First-principles data

compound; case; method; remark; minimum Ru–Al bond length [Å]; maximum Ru–Al bond length [Å]; shortest Ru–Ru bond [Å]; longest Ru–Ru bond [Å]; ruthenium–oxygen bond distance to the adsorbate [Å]
bare RuAl(110); "surface Ru atom (bonded to 6 Al and 4 Ru, and to O of the adsorbate; 0.1 Å above the adsorbate-free surface's top heavy atom) beside intact adsorbed SiMe3(OMe), coverage 1.00 per nm²"; r2SCAN+rVV10; at best metastable, as a reacted form is lower; 2.59; 2.64; 2.95; 3.05; 2.34